{"compound": "NaTlB2H8", "space_group": "R-3m, #166", "method": "DFT-HSE06", "calculated electronic band gap [eV]": 4.92}
{"compound": "SrCd2As2", "space_group": "P-3m1", "method": "evGW0", "calculated electronic band gap [eV]": 0.96}